Task: estimate the rev-vdW-DF2 result for ScAgCr2O8 (I-4m2) (at 7.5 GPa).
Answer: average volume per atom 11.8 Å^3/atom

Task: estimate the GFN1-xTB (tight binding) result for TaNbPt2S6Se2 (Cm) (biaxial ε∥ = -4.5%, (001) plane).
Answer: average volume per atom 16.0 Å^3/atom

Q: What does WC give for RbAu2SbSe4 (I222) (at a pressure of 1.5 GPa) (remark: doubtful: it relaxed to a cell whose proportions differ from the given one's by over 8%)?
A: The average volume per atom is 28.0 Å^3/atom.

Q: What does PET-OMAD-S (machine-learned potential) give for TaRuC (P-62m)?
A: The average volume per atom is 11.6 Å^3/atom.